{"compound": "Ti₄CN₃", "space_group": "P4/mmm, #123", "system": "neutral Cᵢ center, 32-site supercell, all Δμ = 0 relative to the elemental phases", "method": "MACE-MPA-0 (machine-learned potential)", "formation energy [eV]": 4.96}
{"compound": "β-germanium nitride", "space_group": "P6₃/m, #176", "system": "neutral Nᵢ center, supercell of 42 atoms, under nitrogen-rich conditions", "method": "PET-OMat-S (machine-learned potential)", "formation energy [eV]": 4.53}
{"compound": "ordered Hf₀.₂₅Zr₀.₅Ti₀.₂₅O₂", "space_group": "Cmm2, #35", "system": "neutral Hᵢ center, 24-site supercell, all Δμ = 0 relative to the elemental phases", "method": "PBEsol", "formation energy [eV]": 0.82}
{"compound": "BiSbSeTe₂", "system": "neutral Bi_Se center in a sheet, 20-site supercell, all Δμ = 0 relative to the elemental phases", "method": "PBE", "formation energy [eV]": 1.84}
{"compound": "barium triselenide (BaSe₃)", "space_group": "P-42₁m, #113", "system": "neutral Va_Se center (6-fold site), supercell of 32 atoms, under selenium-rich conditions", "method": "r²SCAN", "formation energy [eV]": 0.89}
{"compound": "ordered Ba₀.₅Sr₀.₅NbO₃", "space_group": "Fm-3m, #225", "system": "neutral Va_O center, 30-site supercell, all Δμ = 0 relative to the elemental phases", "method": "MACE-MPA-0 (machine-learned potential)", "formation energy [eV]": 5.59}
{"compound": "Li₂AuAlAs₂", "space_group": "R3m, #160", "system": "neutral Va_Li center (4-fold site), 24-site supercell, all Δμ = 0 relative to the elemental phases", "method": "SevenNet-0 (machine-learned potential)", "formation energy [eV]": 0.91}
{"compound": "ordered GaTe₀.₅Se₀.₅", "space_group": "P-6m2, #187", "system": "neutral Va_Te center, 32-site supercell, all Δμ = 0 relative to the elemental phases", "method": "r²SCAN+D3(BJ)", "remark": "doubtful", "formation energy [eV]": 2.62}